Calculated properties

TaVSi2P2 in P4mm, tetragonal was studied in PBEsol+DMFT, where its computed Eg equals 0.0 eV. Within r2SCAN, In3PAsBi in Imm2, orthorhombic is found to have a computed Eg of 0.0 eV. KLiSO4 (lithium potassium sulphate) in F-43m, cubic was studied in PBEsol, where its computed Eg equals 4.9 eV. Within HSE06, CdPbF6 in R-3 (on the lattice of MgPbF6) is found to have a computed Eg of 4.5 eV.